When the reaction [CH3S]* + Hf(NMe2)4 → NMe2* + [CH3S]Hf(NMe2)3 (Hf(NMe2)4 = tetrakis(dimethylamido)hafnium) at a full inhibitor layer of methanethiol (bound by MeSH → CH3S* + ½ H2; 6.1 per nm²), less one molecule per cell, on Cu (111), bare (A = 1.48 nm², P = 10 Pa) is calculated with transition-state theory on r2SCAN+rVV10 (remark: not checked against measurements; with estimated vibrations), the log10(r_net / s⁻¹) per site at 150 °C, competing reactions neglected is -9.6, the log10(r_net / s⁻¹) per site at 250 °C, competing reactions neglected is -7.3 and the log10(r_net / s⁻¹) per site at 350 °C, competing reactions neglected is -5.8.